DFT results

mBEEF gives Zr₂PtAu₃ [P4mm, tetragonal] a mean density of states in a window of roughly ±0.4 eV centred on E_F of 0.349 states/eV per atom.